DFT results

Compound  Symmetry  System  Method  Average DOS within approximately ±0.4 eV of the Fermi level [states/eV per atom]
Pt6Ga8Ge  R-3  Fe substituting for Pt, 1 in 12  PBEsol  0.260